Simulation summary

At the v2-sregTM level, NaIn<sub>3</sub>P<sub>2</sub>S<sub>2</sub> (P-4m2) shows an electron band mass of 0.15 m_e. According to r²SCAN, Nb<sub>7</sub>Au (P4/mmm) (at 8 GPa) (remark: without LO-TO splitting) has a highest optical phonon frequency at Γ of 258 cm-1. According to HSE, KLiS (P-6m2) has a theoretical band gap E<sub>g</sub> of 3.6 eV. At the optB88-vdW level, MgIrGa (I4mm) (remark: doubtful: it includes the strain energy of another functional's geometry) shows a formation energy of -0.4 eV per atom. According to PET-OMAD-S (machine-learned potential), TiNb2VN4 (Pmm2) has a formation energy of -1.4 eV per atom. At the LDA level, ZnTe (F-43m) (-1.6% uniaxial strain along [111]) shows a total energy per atom referenced to zero strain of 1.623 meV atom⁻¹ and an axial stress under uniaxial loading (tensile positive) of -1.161 GPa. According to rVV10, LaHAt2 (P63/mmc) has a formation energy of -1.3 eV per atom. According to HSE, Ba2SnPbO6 (C2/m) (+2% uniaxial strain along [100]) (remark: without LO-TO splitting) has a highest optical phonon frequency at Γ of 706 cm-1. At the PBEsol+D3(BJ)+SOC level, LaZn3Si (I4mm) (on the lattice of LaZn3Al) shows an average DOS within approximately ±0.2 eV of the Fermi level of 0.350 states/eV per atom. According to MACE-MPA-0 (machine-learned potential), TiV<sub>4</sub>W (F-43m) (remark: without LO-TO splitting) has a highest optical phonon frequency at Γ of 196 cm-1. At the r²SCAN+D3(BJ)-ATM level, Mg2PtZn (P63/mmc) shows an average DOS within approximately ±0.2 eV of the Fermi level of 0.426 states/eV per atom. According to GGA-PBEsol, MgPb<sub>5</sub>ZnTe<sub>7</sub> (R3m) has a formation energy of -0.2 eV per atom. At the PET-OMAD-S (machine-learned potential) level, antiperovskite Mg3NAs (Pm-3m) shows a formation energy of -0.8 eV per atom. At the MGGAC level, MgZrIn<sub>6</sub> (P4/mmm) shows an average DOS within approximately ±0.2 eV of the Fermi level of 0.450 states/eV per atom. According to GGA-PBEsol, BaCrSO (P2<sub>1</sub>/m) has an average DOS within approximately ±0.4 eV of the Fermi level of 0.656 states/eV per atom, a highest Γ-point phonon frequency of the simulation cell of 646.2 cm-1 and a maximum local spin moment of 2.192 μ_B. According to PET-OMat-S (machine-learned potential), NbWAl (Imma) (remark: without LO-TO splitting) has a highest optical phonon frequency at Γ of 505 cm-1. According to RS-DDH, MgGa<sub>4</sub>P<sub>4</sub>S (R3m) has a theoretical minimum direct band gap of 2.092 eV. According to HSE, In3Ga5P2As6 (R3m) (+0.8% biaxial strain in the (0001) plane) has a theoretical minimum direct band gap of 0.619 eV, a total energy per atom referenced to zero strain of 1.433 meV atom⁻¹ and a ⟨σ<sub>∥</sub>⟩ (tension positive) of 1.163 GPa. At the MS-PBEl level, BaZnSi (P6<sub>3</sub>/mmc) shows a formation energy of -0.3 eV per atom. According to r²SCAN+rVV10, BaSrCuGa (R3m) has an average DOS within approximately ±0.2 eV of the Fermi level of 0.824 states/eV per atom and an average electron speed at the Fermi level of 2.521 10⁵ m/s. According to GGA-PBEsol, NaHSe (P2<sub>1</sub>/m) has a bulk modulus B<sub>0</sub> of 20 GPa. At the PET-OMat-S (machine-learned potential) level, SrAg<sub>2</sub>PtGe (I4mm) shows a formation energy of -0.4 eV per atom. According to r²SCAN+SOC, Hf2RhGa (P4/mmm) has an atomic volume of 18 Å^3/atom. At the TASK level, GaAlN2 (R-3m) (at 9 GPa) shows a theoretical minimum direct band gap of 4.354 eV. According to r²SCAN, TiPtSi (F-43m) ((001) biaxial strain, ε = +1%) (remark: without LO-TO splitting) has a highest optical phonon frequency at Γ of 302 cm-1. At the r²SCAN level, ordered LaIn<sub>0.5</sub>Al<sub>0.5</sub> (Fm-3m) shows a formation energy of -0.5 eV per atom. According to MACE-MPA-0 (machine-learned potential), Ca<sub>2</sub>Zn<sub>3</sub> (Immm) has a formation energy of -0.3 eV per atom. At the HSE level, TiNbRu<sub>2</sub> (P4/mmm) (sheared by +1.2% between the [100] and [001] axes) shows a theoretical band gap E<sub>g</sub> of 0.0 eV. At the LDA level, V<sub>5</sub>Ni (P2/m) ((001) biaxial strain, ε = +1.5%) shows an atomic volume of 12 Å^3/atom. According to LDA, Cd2SnPbPAs3 (P1) has a formation energy of 0.0 eV per atom. At the r²SCAN-L level, IrRuPt2O8 (Immm) (remark: doubtful: the cell and its end members may not have kept one structure) shows a ΔH<sub>mix</sub> relative to RuPtO<sub>4</sub> (Cmmm) and IrPtO<sub>4</sub> (Cmmm) of -6.367 meV atom⁻¹. According to r²SCAN, InNbO4 (C2/m) has a lowest ω<sub>opt</sub>(Γ) (< 0 if imaginary) of 39.05 cm-1, a mean high-frequency relative permittivity of 3.948 and a directionally averaged long-wavelength refractive index of 1.987.